First-principles data

When a (100)-oriented film of YAl3O6 (about 10 Å thick (on the ordered crystal's own axes), with Lu for the outermost Al) is calculated with hybrid DFT (HSE06), the E_vac − E_CBM is 1.20 eV.
We ran hybrid DFT (HSE06) on the (11-20) surface of AgAlS2 (space group R-3m) (12.3 Å film) and found that its E_vac − E_CBM is 3.76 eV.